{"formula": "FeGa", "sg": "R3̄m, rhombohedral", "xc": "DFT-r2SCAN", "elastic constant (C11) [GPa]": 196, "elastic constant (C12) [GPa]": 102, "elastic constant (C13) [GPa]": 90.9, "elastic constant (C33) [GPa]": 201, "elastic constant (C44) [GPa]": 63.6, "elastic constant (C14) [GPa]": -18.6}
{"formula": "Pd₄AuB", "sg": "C2/c, monoclinic", "xc": "DFT-r2SCAN", "elastic constant (C46) [GPa]": 2.2}
{"formula": "Na₃InS₃", "sg": "C2/c, monoclinic", "xc": "r²SCAN+rVV10", "elastic constant (C11) [GPa]": 43.9, "elastic constant (C12) [GPa]": 21.5, "elastic constant (C13) [GPa]": 19.4, "elastic constant (C22) [GPa]": 56.7, "elastic constant (C23) [GPa]": 27.3, "elastic constant (C33) [GPa]": 37.6}
{"formula": "CaAgGa₄", "sg": "Cmcm, orthorhombic", "xc": "DFT-r2SCAN", "elastic constant (C11) [GPa]": 94.6, "elastic constant (C12) [GPa]": 44.8, "elastic constant (C13) [GPa]": 49.2, "elastic constant (C22) [GPa]": 118, "elastic constant (C23) [GPa]": 34.5, "elastic constant (C33) [GPa]": 97.2}
{"formula": "GdCBr", "sg": "C2/m, monoclinic", "xc": "r²SCAN+rVV10", "elastic constant (C11) [GPa]": 80.6, "elastic constant (C12) [GPa]": 15.6, "elastic constant (C13) [GPa]": 17.0, "elastic constant (C22) [GPa]": 104, "elastic constant (C23) [GPa]": 15.1, "elastic constant (C33) [GPa]": 39.0}
{"formula": "Ba₂GaSiP", "sg": "P2₁/m, monoclinic", "xc": "r²SCAN+rVV10", "elastic constant (C44) [GPa]": 23.3, "elastic constant (C55) [GPa]": 12.9, "elastic constant (C66) [GPa]": 14.3, "elastic constant (C15) [GPa]": -4.5, "elastic constant (C25) [GPa]": -2.2, "elastic constant (C35) [GPa]": 5.6}
{"formula": "Ca₃Al₂", "sg": "C2/c, monoclinic", "xc": "DFT-r2SCAN", "elastic constant (C44) [GPa]": 21.1, "elastic constant (C55) [GPa]": 28.7, "elastic constant (C66) [GPa]": 21.4, "elastic constant (C15) [GPa]": -14.8, "elastic constant (C25) [GPa]": 10.2, "elastic constant (C35) [GPa]": -2.4}
{"formula": "alpha-AgSbS₂", "sg": "C2/c, monoclinic", "xc": "DFT-r2SCAN", "elastic constant (C44) [GPa]": 10.6, "elastic constant (C55) [GPa]": 11.6, "elastic constant (C66) [GPa]": 16.4, "elastic constant (C15) [GPa]": -7.0, "elastic constant (C25) [GPa]": -1.6, "elastic constant (C35) [GPa]": -5.3}
{"formula": "TiRh₂Ir", "sg": "P4/mmm, tetragonal", "xc": "DFT-r2SCAN", "elastic constant (C11) [GPa]": 412, "elastic constant (C12) [GPa]": 218, "elastic constant (C13) [GPa]": 196, "elastic constant (C33) [GPa]": 431, "elastic constant (C44) [GPa]": 201, "elastic constant (C66) [GPa]": 206}
{"formula": "C₁₅H₁₂O₂", "sg": "P2₁, monoclinic", "xc": "r²SCAN+rVV10", "elastic constant (C44) [GPa]": 5.2, "elastic constant (C55) [GPa]": 3.5, "elastic constant (C66) [GPa]": 8.3, "elastic constant (C15) [GPa]": 0.2, "elastic constant (C25) [GPa]": 1.2, "elastic constant (C35) [GPa]": -0.9}
{"formula": "BaPd₂Zn₂", "sg": "Fddd, orthorhombic", "xc": "DFT-r2SCAN", "elastic constant (C11) [GPa]": 53.6, "elastic constant (C12) [GPa]": 50.1, "elastic constant (C13) [GPa]": 29.0, "elastic constant (C22) [GPa]": 100, "elastic constant (C23) [GPa]": 75.6, "elastic constant (C33) [GPa]": 79.1}
{"formula": "HfTi₄Zn", "sg": "P4/mmm, tetragonal", "xc": "DFT-r2SCAN", "elastic constant (C11) [GPa]": 188, "elastic constant (C12) [GPa]": 50.4, "elastic constant (C13) [GPa]": 102, "elastic constant (C33) [GPa]": 140, "elastic constant (C44) [GPa]": 82.4, "elastic constant (C66) [GPa]": 26.5}
{"formula": "HfCoB₄", "sg": "Cmmm, orthorhombic", "xc": "DFT-r2SCAN", "elastic constant (C44) [GPa]": 182, "elastic constant (C55) [GPa]": 122, "elastic constant (C66) [GPa]": 209}
{"formula": "alpha-CrPO₄", "xc": "r²SCAN+U", "elastic constant (C11) [GPa]": 221, "elastic constant (C12) [GPa]": 59.3, "elastic constant (C13) [GPa]": 52.0, "elastic constant (C22) [GPa]": 263, "elastic constant (C23) [GPa]": 45.2, "elastic constant (C33) [GPa]": 297}
{"formula": "BaSiP₂", "sg": "C2/c, monoclinic", "xc": "r²SCAN+rVV10", "elastic constant (C11) [GPa]": 90.9, "elastic constant (C12) [GPa]": 40.5, "elastic constant (C13) [GPa]": 42.1, "elastic constant (C22) [GPa]": 90.7, "elastic constant (C23) [GPa]": 42.0, "elastic constant (C33) [GPa]": 116}
{"formula": "RhTaO₄", "sg": "Cmmm, orthorhombic", "xc": "DFT-r2SCAN", "elastic constant (C44) [GPa]": 64.8, "elastic constant (C55) [GPa]": 145, "elastic constant (C66) [GPa]": 15.1}